DFT results

La3Pt6Zn2 (Im-3m)
functional: DFT (r2SCAN)
ε_2^inter(0.5 eV): 60
ε_2^inter(0.75 eV): 49
ε_2^inter(1 eV): 35
ε_2^inter(1.25 eV): 29
ε_2^inter(1.5 eV): 24
ε_2^inter(2 eV): 17

Sr2NiPt3Ge4 (P-4m2, #115)
functional: DFT (r2SCAN)
number of 3d electrons per nickel atom in filled states: 8.9
barycentre of the filled part of the Ni 3d band referenced to the Fermi energy: -1.71 eV
number of 5d electrons per platinum atom in filled states: 9.0
barycentre of the filled part of the Pt 5d band referenced to the Fermi energy: -3.85 eV
number of 4s electrons per germanium atom in filled states: 1.5
barycentre of the filled part of the Ge 4s band referenced to the Fermi energy: -8.97 eV